Computed values

DFT (PBEsol) predicts that the Cl_Se defect in ordered YTe₀.₅Se₀.₅ (R3m, #160) (substituted fraction x = 1/7) has a density of states within about 0.4 eV of the Fermi level of 0.431 states/eV per atom. HSE06 hybrid DFT predicts that ordered Mg₀.₄Cd₀.₄Zn₀.₂S (010) (Cm, #8) (4.0 Å slab) has a calculated smallest direct gap of 3.826 eV. HISS+SOC gives ordered Mg₀.₅Cd₀.₅Se (010) (Cm, #8) (4.3 Å slab) a calculated band gap of 3.68 eV. PET-OMat-S (machine-learned potential) predicts that Co₅Rh₃Ru₂ (P3m1, #156) has an elastic constant C44 of 91.87 GPa and a Poisson's ratio (Hill average) of 0.265. r2SCAN+SOC predicts that C₂Mo₂V (112̄0) (R3̄m, #166) (5.9 Å slab) has a work function of 4.06 eV. HLE17 gives a neutral C vacancy in K2MgC2O6 (R-3m) (44-atom cell) a net spin moment of the cell of 4 μB and a largest spin moment on one atom of 1.117 μB. DFT (PBEsol) gives a neutral Mo vacancy (13-fold site) in Hf5Mo5Ge6 (P321) (32-atom cell, from the pure elements) a defect formation energy of 1.38 eV. r2SCAN meta-GGA predicts that AlGa₂In₃N₆ (P1, #1) has a mean electron mass of 0.12 electron masses.